First-principles data

With binary-encounter-Bethe (BEB) theory on G0W0 levels//ωB97X-D3(BJ), we obtain for gaseous PH(CF3) (name: hydrido(trifluoromethyl)phosphorus) (remark: not checked against measurements) a Maxwellian electron-impact ionization rate coefficient at T$_e$ = 2 eV of 1e-16 m³/s, a Maxwellian electron-impact ionization rate coefficient at T$_e$ = 3 eV of 9.8e-16 m³/s, a Maxwellian electron-impact ionization rate coefficient at T$_e$ = 5 eV of 7.5e-15 m³/s and a Maxwellian electron-impact ionization rate coefficient at T$_e$ = 10 eV of 4.6e-14 m³/s.

Calculations on gaseous HfOI2 (name: diiodooxohafnium) with binary-encounter-Bethe (BEB) theory on G0W0 levels//ωB97X-D3(BJ) (remark: not checked against measurements) yield a Maxwellian electron-impact ionization rate coefficient at T$_e$ = 2 eV of 6.8e-16 m³/s, a Maxwellian electron-impact ionization rate coefficient at T$_e$ = 3 eV of 5.3e-15 m³/s, a Maxwellian electron-impact ionization rate coefficient at T$_e$ = 5 eV of 3.1e-14 m³/s and a Maxwellian electron-impact ionization rate coefficient at T$_e$ = 10 eV of 1.4e-13 m³/s.

With binary-encounter-Bethe (BEB) theory on Hartree-Fock orbitals with an ωB97M-V threshold, we obtain for gaseous EtCp (name: ethylcyclopentadienyl radical) (remark: not checked against measurements; its ionization threshold is unsure) a Maxwellian electron-impact ionization rate coefficient at T$_e$ = 2 eV of 6.9e-16 m³/s.

Calculations on gaseous ScCl2(NHMe) (name: dichloro(methylamido)scandium) with binary-encounter-Bethe (BEB) theory on G0W0 levels//ωB97X-D3(BJ) (remark: not checked against measurements) yield a Maxwellian electron-impact ionization rate coefficient at T$_e$ = 2 eV of 3.9e-16 m³/s, a Maxwellian electron-impact ionization rate coefficient at T$_e$ = 3 eV of 3.4e-15 m³/s, a Maxwellian electron-impact ionization rate coefficient at T$_e$ = 5 eV of 2.3e-14 m³/s and a Maxwellian electron-impact ionization rate coefficient at T$_e$ = 10 eV of 1.2e-13 m³/s.

With binary-encounter-Bethe (BEB) theory on Hartree-Fock orbitals with an ωB97M-V threshold, we obtain for gaseous HfCl(NH3) (name: amminechlorohafnium) (remark: not checked against measurements; its ionization threshold is unsure) a Maxwellian electron-impact ionization rate coefficient at T$_e$ = 2 eV of 3.6e-15 m³/s, a Maxwellian electron-impact ionization rate coefficient at T$_e$ = 3 eV of 1.4e-14 m³/s and a Maxwellian electron-impact ionization rate coefficient at T$_e$ = 5 eV of 4.7e-14 m³/s.

With binary-encounter-Bethe (BEB) theory on Hartree-Fock orbitals with an ωB97M-V threshold, we obtain for gaseous Ti(NH2)2(NMe2) (name: diamido(dimethylamido)titanium) (remark: not checked against measurements) a Maxwellian electron-impact ionization rate coefficient at T$_e$ = 2 eV of 7.5e-16 m³/s and a Maxwellian electron-impact ionization rate coefficient at T$_e$ = 3 eV of 4.5e-15 m³/s.

With binary-encounter-Bethe (BEB) theory on G0W0 levels//ωB97X-D3(BJ), we obtain for gaseous Si(OMe)2 (name: dimethoxosilicon) (remark: not checked against measurements) a Maxwellian electron-impact ionization rate coefficient at T$_e$ = 2 eV of 3.2e-16 m³/s, a Maxwellian electron-impact ionization rate coefficient at T$_e$ = 3 eV of 2.5e-15 m³/s, a Maxwellian electron-impact ionization rate coefficient at T$_e$ = 5 eV of 1.6e-14 m³/s and a Maxwellian electron-impact ionization rate coefficient at T$_e$ = 10 eV of 8.5e-14 m³/s.

With binary-encounter-Bethe (BEB) theory on G0W0 levels//ωB97X-D3(BJ), we obtain for gaseous AuF2 (name: gold difluoride) (remark: not checked against measurements) a Maxwellian electron-impact ionization rate coefficient at T$_e$ = 2 eV of 5.7e-17 m³/s, a Maxwellian electron-impact ionization rate coefficient at T$_e$ = 3 eV of 7.2e-16 m³/s, a Maxwellian electron-impact ionization rate coefficient at T$_e$ = 5 eV of 6.5e-15 m³/s and a Maxwellian electron-impact ionization rate coefficient at T$_e$ = 10 eV of 4.2e-14 m³/s.